Computed values

| crystal | space group | method | result |
|---|---|---|---|
| CsDyZnSe3 | Cmcm | r2SCAN+rVV10 shifted to the HSE06 gap | real part of the refractive index for E ∥ a at 589 nm 2.47; n (E ∥ b, λ = 589 nm) 2.33; refractive index along the c axis at 589 nm 2.48 |
| strontium uranium plutonium nitride Sr2UPuN4 | P2/m | DFT-r2SCAN | modulus of the U atomic spin moment with SO coupling 0.95 Bohr magnetons; modulus of the Pu atomic spin moment with SO coupling 3.99 Bohr magnetons; net μ_spin (SOC) 5.73 μB per formula unit |
| C5H11Cl2O3V | P-1 | r2SCAN+rVV10 | elastic modulus c11 25.5 GPa; elastic modulus c12 6.3 GPa; elastic modulus c13 11.4 GPa; elastic modulus c22 25.6 GPa; elastic modulus c23 8.6 GPa; elastic modulus c33 20.4 GPa |
| intermetallic Ti3TaIr12 | P4/mmm | DFT-r2SCAN | (ρλ)_max (worst transport axis) 11.8 ×10⁻¹⁶ Ω m² |
| intermetallic VMnIrGa | I-4m2 | DFT-r2SCAN | bulk modulus B 171 GPa |
| InSnF4 | P-1 | DFT-r2SCAN | electron effective mass at 13° from [110] 0.83 m_e; electron effective mass at 4° from [011] 1.2 m_e; electron effective mass at 19° from [1−11] 3.7 m_e |
| ordered Ba0.25Sr0.75Pd2 | R3m | DFT-r2SCAN | EFG Vzz (Ba) 0.27 ×10²¹ V/m²; asymmetry parameter of the electric field gradient at Ba 0.00; absolute value of the nuclear quadrupole coupling constant of barium 1.52 MHz; highest-frequency Ba NQR line 0.762 MHz |
| intermetallic NiPdIn2 | P4/mmm | DFT-r2SCAN | calculated VBM–CBM gap 0.00 eV |